First-principles data

Cu3AuLi6 [C2] by r2SCAN => ΔH_f -0.12 eV/atom
BaIrIn2 [Cmcm, no. 63], at 1 GPa by revTPSS => DOS within ~0.2 eV of E_F 0.501 states/eV per atom